DFT results

| compound | system | functional | remark | result |
|---|---|---|---|---|
| isolated Ru⁰–I⁰ atom pair | zero of energy at infinitely separated atoms, lowest electronic state obtained | scalar-relativistic ωB97M-V | not checked against measurements | interatomic potential at 0.35 Å 8838.7 eV; interatomic potential at 0.4 Å 6098.6 eV; interatomic potential at 0.45 Å 4406.1 eV; interatomic potential at 0.5 Å 3279.9 eV; interatomic potential at 0.6 Å 1873.5 eV; interatomic potential at 0.7 Å 1081.2 eV |
| isolated P⁰–Cl⁰ atom pair | zero of energy at infinitely separated atoms, lowest electronic state obtained | scalar-relativistic CCSD(T) | not checked against measurements | interatomic potential at 0.45 Å 871.7 eV; interatomic potential at 0.5 Å 646.1 eV; interatomic potential at 0.6 Å 380.9 eV; interatomic potential at 0.7 Å 242.9 eV; interatomic potential at 0.8 Å 163.9 eV; interatomic potential at 0.9 Å 111.1 eV |
| isolated He⁰–Te⁰ atom pair | zero of energy at infinitely separated atoms, lowest electronic state obtained | scalar-relativistic CCSD(T) | not checked against measurements | interatomic potential at 0.8 Å 57.77 eV; interatomic potential at 0.9 Å 35.86 eV; interatomic potential at 1 Å 22.37 eV; interatomic potential at 1.1 Å 14.10 eV; interatomic potential at 1.2 Å 9.054 eV; interatomic potential at 1.3 Å 5.975 eV |
| isolated Kr⁰–Lu⁰ atom pair | zero of energy at infinitely separated atoms, lowest electronic state obtained | scalar-relativistic MP2 | not checked against measurements | interatomic potential at 1.2 Å 93.33 eV; interatomic potential at 1.3 Å 63.25 eV; interatomic potential at 1.4 Å 43.34 eV; interatomic potential at 1.5 Å 30.04 eV; interatomic potential at 1.6 Å 20.98 eV; interatomic potential at 1.8 Å 10.42 eV |